Q: What does HSE06 on r2SCAN+rVV10 geometries give for flat-held layered hexagonal ZnO containing Se substituents on 4.17% of anion sites (no external stress, supercell composition Zn48O46Se2) (remark: not checked against measurements)?
A: The valence band offset relative to the wurtzite phase (anion-aligned) is 0.13 eV and the ΔEc relative to wurtzite (anion-aligned) is 0.03 eV.

Q: What does HSE06 on r2SCAN+rVV10 geometries give for B3-type AlN with cation-site occupancies of 25% Mg and 12.5% V (fully relaxed, single Al30Mg12V6N48 SQS) (remark: not checked against measurements)?
A: The valence band offset relative to the wurtzite phase (anion-aligned) is -0.01 eV and the ΔEc relative to wurtzite (anion-aligned) is 0.11 eV.

Task: estimate the HSE06 on r2SCAN+rVV10 geometries result for B3-type AlN with cation-site occupancies of 8.33% Li and 16.7% Hf (fully relaxed, single Al36Hf8Li4N48 SQS) (remark: not checked against measurements).
Answer: valence band offset relative to the wurtzite phase (anion-aligned) 0.44 eV and ΔEc relative to wurtzite (anion-aligned) -0.67 eV

Task: estimate the HSE06 on r2SCAN+rVV10 geometries result for layered hexagonal (held flat) AlN with Mg on 12.5% of the cation sites and Zr on 12.5% of the cation sites, with the dopants filling whole columns along c (stress-free, Al36Mg6Zr6N48 cell) (remark: not checked against measurements).
Answer: valence band offset relative to the wurtzite phase (anion-aligned) 1.05 eV and ΔEc relative to wurtzite (anion-aligned) -0.34 eV

Task: estimate the HSE06 on r2SCAN+rVV10 geometries result for B3-type AlN with cation-site occupancies of 25% Be and 25% Ge (fully relaxed, single Al24Be12Ge12N48 SQS) (remark: not checked against measurements).
Answer: valence band offset relative to the wurtzite phase (anion-aligned) -0.22 eV and ΔEc relative to wurtzite (anion-aligned) -0.55 eV

Q: What does HSE06 on r2SCAN+rVV10 geometries give for Zn/Zr co-doped rocksalt Al0.75Sc0.25N with 8.33% Zn and 8.33% Zr on the cation sites (fully relaxed, single Al28Sc12Zr4Zn4N48 SQS) (remark: not checked against measurements)?
A: The valence band offset relative to the wurtzite phase (anion-aligned) is 0.98 eV and the ΔEc relative to wurtzite (anion-aligned) is -0.53 eV.

Q: What does HSE06 on r2SCAN+rVV10 geometries give for cation-deficient rocksalt ZnO with 2.08% Ce and 2.08% compensating vacancies on the cation sublattice (fully relaxed, single Zn46CeO48 SQS) (remark: not checked against measurements)?
A: The valence band offset relative to the wurtzite phase (anion-aligned) is -0.06 eV and the ΔEc relative to wurtzite (anion-aligned) is 0.24 eV.

Q: What does HSE06 on r2SCAN+rVV10 geometries give for h-BN-like ZnO with 2.08% Zr and 2.08% compensating vacancies on the cation sublattice, constrained to be planar (fully relaxed, single Zn46ZrO48 SQS) (remark: not checked against measurements)?
A: The valence band offset relative to the wurtzite phase (anion-aligned) is -0.30 eV and the ΔEc relative to wurtzite (anion-aligned) is 0.05 eV.

Task: estimate the HSE06 on r2SCAN+rVV10 geometries result for Al0.67Sc0.33N in the flat-layer P6_3/mmc-type hexagonal structure (planarity imposed), with Zn on 2.08% and Si on 2.08% of cation sites (fully relaxed, single Al30Sc16SiZnN48 SQS) (remark: not checked against measurements).
Answer: valence band offset relative to the wurtzite phase (anion-aligned) 0.99 eV and ΔEc relative to wurtzite (anion-aligned) -0.51 eV

Q: What does HSE06 on r2SCAN+rVV10 geometries give for Sc-substituted ZnO in the zinc blende structure, 8.33% of cation sites, charge-balanced by empty cation sites (4.17% of cation sites) (fully relaxed, single Zn42Sc4O48 SQS) (remark: not checked against measurements)?
A: The valence band offset relative to the wurtzite phase (anion-aligned) is 0.03 eV and the ΔEc relative to wurtzite (anion-aligned) is -0.13 eV.

Task: estimate the HSE06 on r2SCAN+rVV10 geometries result for B3-type GaN with cation-site occupancies of 4.17% Ca and 4.17% Sn (fully relaxed, single Ga44Ca2Sn2N48 SQS) (remark: not checked against measurements).
Answer: valence band offset relative to the wurtzite phase (anion-aligned) 0.44 eV and ΔEc relative to wurtzite (anion-aligned) -0.22 eV

Task: estimate the HSE06 on r2SCAN+rVV10 geometries result for ZB Zn0.67Mg0.33O:Li (Li on 4.17% of cation sites, compensating V_O on 2.08% of O sites) (fully relaxed, single Zn30Mg16Li2O47 SQS) (remark: not checked against measurements).
Answer: valence band offset relative to the wurtzite phase (anion-aligned) 0.06 eV and ΔEc relative to wurtzite (anion-aligned) -0.16 eV

Q: What does HSE06 on r2SCAN+rVV10 geometries give for layered hexagonal (held flat) Al0.67Sc0.33N with P on 2.08% of the anion sites (stress-free, one quasi-random Al32Sc16PN47 cell) (remark: not checked against measurements)?
A: The valence band offset relative to the wurtzite phase (anion-aligned) is 1.08 eV and the ΔEc relative to wurtzite (anion-aligned) is -0.39 eV.

Q: What does HSE06 on r2SCAN+rVV10 geometries give for B3-type GaN with cation-site occupancies of 33.3% Ca and 16.7% Nb (fully relaxed, single Ga24Ca16Nb8N48 SQS) (remark: not checked against measurements)?
A: The valence band offset relative to the wurtzite phase (anion-aligned) is 0.00 eV and the ΔEc relative to wurtzite (anion-aligned) is -0.36 eV.

Task: estimate the HSE06 on r2SCAN+rVV10 geometries result for B3-type GaN with cation-site occupancies of 12.5% Be and 12.5% Ti (fully relaxed, single Ga36Be6Ti6N48 SQS) (remark: not checked against measurements).
Answer: valence band offset relative to the wurtzite phase (anion-aligned) -0.31 eV and ΔEc relative to wurtzite (anion-aligned) 0.26 eV

Task: estimate the HSE06 on r2SCAN+rVV10 geometries result for B3-type AlN with cation-site occupancies of 8.33% Li and 16.7% Ti (fully relaxed, single Al36Ti8Li4N48 SQS) (remark: not checked against measurements).
Answer: valence band offset relative to the wurtzite phase (anion-aligned) 0.45 eV and ΔEc relative to wurtzite (anion-aligned) -0.45 eV